DFT results

When an N dangling bond (backed by two Si) near the interface of SiO2 on Si3N4 (model 2) (depth in a-Si3N4 = 2.9 Å, relative to interface 2) is calculated with DFT (r2SCAN) (remark: one site in one model; shallow levels aren't counted), the stable charge state at the a-Si3N4 VBM is 0.00 e and the charge state of lowest formation energy at the conduction band minimum of amorphous Si3N4 is -1 e.